Calculated properties

Q: What does hybrid DFT (HSE06) give for Ca(N3)2·2H2O (P21/c, monoclinic)?
A: The calculated energy gap is 5.62 eV.